DFT results

compound; symmetry; system; functional; remark; surface energy [J/m²]
monoclinic ScBiSe₃; P2₁/m; (010) surface, 7.9 Å thick; HSE06; -; 0.4
Rb2ZrCl4Br2; I4/m; (101) surface, 11.9 Å film; r²SCAN; -; 0.1
hexagonal BaLaAu₄; P6/mmm; (112̄0) surface, 9.5 Å thick; SOGGA; doubtful: it includes the strain energy of another functional's geometry; 0.9
Mg3Hf2TiN6; C2/m; (100) surface, 19.8 Å film; HSEsol; doubtful: it includes the strain energy of another functional's geometry; 1.3
monoclinic CsAuSe₃; C2/c; (110) surface, 11.0 Å thick; PET-OMat-S+D3(BJ) (machine-learned potential); -; 0.3
trigonal RbCdIrCl₆; P312; (112̄0) surface, 9.8 Å thick; r²SCAN; -; 0.4
monoclinic InGa₂AlS₆; C2/c; (001) surface, 12.4 Å thick; PBEsol; -; 0.5
Ni3Cu; P4/mmm; (110) surface, 7.0 Å film; HSE06; doubtful: it includes the strain energy of another functional's geometry; 1.0
cubic LaIrGe; P2₁3; (001) surface, 6.5 Å thick; MS-PBEl; doubtful: it includes the strain energy of another functional's geometry; 1.2
tetragonal ordered Zr₀.₅Ti₁.₅Ge; I4mm; (100) surface, 5.6 Å thick; PBEsol; -; 2.2
orthorhombic TiPdAu₂; Pmmn; (100) surface, 4.7 Å thick; PBEsol; -; 1.4
Fr2NaAlCl6; Fm-3m; (110) surface, 10.9 Å film; PET-MAD-S 1.6 (machine-learned potential); -; 0.3
hexagonal LiSrP; P6₃/mmc; (112̄0) surface, 6.5 Å thick; r²SCAN; -; 1.0
rhombohedral BaAgZn₂; R3̄m; (112̄0) surface, 4.5 Å thick; HSE06; doubtful: it includes the strain energy of another functional's geometry; 0.6
tetragonal NiAl₂; I4/mmm; (100) surface, 10.0 Å thick; HSE03; doubtful: it includes the strain energy of another functional's geometry; 1.6
trigonal FeCo₅; P3̄m1; (101̄0) surface, 13.6 Å thick; PBEsol; doubtful: the cells may differ in a second way, such as a distortion that only some of them made, so their differences needn't come from the stated change; 2.4
CuIn2AsS2; I-4m2; (100) surface, 4.1 Å film; rev-vdW-DF2; doubtful: it includes the strain energy of another functional's geometry; 0.5
trigonal Rb₂RhF₆; P3̄m1; (112̄0) surface, 11.8 Å thick; PBEsol; -; 0.3
orthorhombic ZrSb; Cmcm; (010) surface, 10.4 Å thick; PET-OMat-S (machine-learned potential); -; 0.8
orthorhombic ordered K₀.₅Na₀.₅C; Pnma; (010) surface, 10.9 Å thick; PET-OMAD-S (machine-learned potential); -; 0.4
orthorhombic Ti₇Rh; Immm; (100) surface, 4.6 Å thick; HSE06; doubtful: it includes the strain energy of another functional's geometry; 2.2
tetragonal Pt₂Ni₃Al₅; P4/mmm; (110) surface, 8.3 Å thick; HISS; doubtful: it includes the strain energy of another functional's geometry; 1.5
hexagonal Ga₂AlSb₃; P6₃mc; (101̄0) surface, 7.5 Å thick; HSE06; -; 0.5
monoclinic MnBiS₂Br; C2/m; (100) surface, 12.5 Å thick; PET-OMat-S (machine-learned potential); not the ground state; 0.3
PdIn2; Fddd; (010) surface, 4.9 Å film; r2SCAN+SOC; doubtful: it includes the strain energy of another functional's geometry; 0.8
Rb2CuTaSe4; Fddd; (010) surface, 13.8 Å film; HISS; doubtful: it includes the strain energy of another functional's geometry; 0.2
orthorhombic VPtB; Cmcm; (001) surface, 10.2 Å thick; PBEsol; -; 3.2
orthorhombic Sr₃Ga₄; Immm; (010) surface, 4.7 Å thick; HSE06; doubtful: it includes the strain energy of another functional's geometry; 0.7
Ti4IrAu; P4/mmm; (110) surface, 4.3 Å film; PBEsol; -; 2.2
hexagonal Hf₅In; P6̄2m; (101̄0) surface, 18.8 Å thick; BEEF-vdW; doubtful: it includes the strain energy of another functional's geometry; 2.2
tetragonal Y₅Ru₄Ni; P4/mmm; (110) surface, 7.1 Å thick; PBEsol; -; 1.7
monoclinic Pb₃CdSeTe₃; Cm; (010) surface, 8.8 Å thick; r²SCAN; -; 0.3